Calculated properties

Crystal & Case & Functional & Remark & Result \\
\hline
interstitial H beneath the N-terminated (10-11) surface of ε-TaN & H coverage of 1.2 atoms/nm², most favorable site at most 2.15 Å beneath the surface & rev-vdW-DF2 & - & height of H above the clean surface's top atoms -1.40 Å; distance from H to the nearest Ta 1.91 Å; distance from H to the nearest N 2.24 Å; Bader charge of H -0.51 e \\
SiH(CH3)3* dissociation into Si(CH3)3* + H* on the Mo(110) surface at an acac coverage of 2.3 nm⁻² & 1.75 nm² cell, acac: acetylacetonate & harmonic transition-state theory on r²SCAN+rVV10//rev-vdW-DF2 & the same calculation in rev-vdW-DF2 missed its lab check on clean surfaces' barriers; the layer has a lower arrangement that the search missed; may be too fast, as any rise to the separated fragments isn't counted & log10 of the forward rate constant in s⁻¹ (200 °C) 6.3; log10 of the forward rate constant in s⁻¹ (300 °C) 7.0; log10 of the forward rate constant in s⁻¹ (400 °C) 7.6; log10 of the reaction probability per collision from the gas (300 °C, if the layer doesn't block it) -5.0 \\